Computed values

According to LDA, orthorhombic GeTiZr (Cmcm) has a density of electronic states g(E) within roughly 0.4 eV on either side of the Fermi level of 1.155 states/eV per atom.
According to PBE, trigonal AuCu2 (P-3m1) (remark: doubtful: it includes the strain energy of another functional's geometry) has an E_form of 0.1 eV atom⁻¹.
According to optB88-vdW, hexagonal AuGeLu (P6_3mc) has a computed band gap of 0.0 eV.
According to PBE+D3, an isolated sheet of GaInS2 (parallel bilayer, S-on-S stacking) (remark: doubtful) has an electron affinity χ of 4.8 eV.